barium divanadate(010) surface (No. 2), terminated by O over VO, from the bulk band edges; HSE06; IP: 7.90 eV
silver pyrotungstate(011) surface (No. 2), terminated by Ag over O, from the bulk band edges; r2SCAN; IP: 5.85 eV
Al2SiO5 (Pnnm), (010) surface, ending in AlO2 (out of AlO4) over half a plane of Si, 2 O (out of AlO4) and O, from the bulk band edges; HSE06; IP: 8.21 eV
gadolinium copper oxide(100) surface (No. 64), terminated by a half layer of CuO$_2$ over Gd, from the bulk band edges; r2SCAN; IP: 6.05 eV
Ca3Ir(CN)3 (P63/m), (0001) surface, ending in Ca3Ir(CN)3 over Ca3Ir(CN)3, from the bulk band edges; r2SCAN; IP: 3.31 eV
InAlN$_2$(110) surface (No. 122), terminated by N over InAl, from the bulk band edges; HSE06; IP: 6.28 eV
CuTi$_2$O$_2$(PO$_4$)$_2$(10-1) surface (No. 14), terminated by TiO$_2$ over O, from the bulk band edges; HSE06; IP: 8.56 eV
α-phosphorus(V) nitride(100) surface (No. 15), terminated by N over PN, from the bulk band edges; HSE06; IP: 7.36 eV
Sc2(CN2)3 (R-3c), (10-11) surface, ending in CN2 over N, from the bulk band edges; r2SCAN; IP: 7.36 eV
manganous sulfate(001) surface (No. 63), terminated by a half layer of Mn over O, from the bulk band edges; r²SCAN+U; IP: 5.89 eV
lithium hydrogen selenite(010) surface (No. 19), terminated by O over O and LiH, from the bulk band edges; r2SCAN; IP: 6.56 eV
VP$_2$O$_7$(001) surface (No. 4), terminated by O (out of PO$_2$) over PO (out of PO$_2$) and O, from the bulk band edges; r²SCAN+U; IP: 8.96 eV
alpha'-Sr2SiO4 (Pnma), (100) surface, ending in half a plane of Sr2O2 over Sr, O, 2 O, Si, Si, 2 O, O, Sr and Sr2O2, from the bulk band edges; r2SCAN; IP: 4.42 eV
cesium tribromocuprate(II) (No. 20), (011) surface, terminated by Br over Cu (out of CuBr), a half layer of Br, Br (out of CuBr) and Br, from the bulk band edges; HSE06; IP: 7.24 eV
Ag2TeSeS2 (Cc), (010) facet, outermost layer S, subsurface Ag, from the bulk band edges; r²SCAN+rVV10; IP: 5.86 eV
Cu$_2$BeGeTe$_4$(110) surface (No. 82), terminated by CuBeTe$_2$ over CuGeTe$_2$, from the bulk band edges; HSE06; IP: 5.71 eV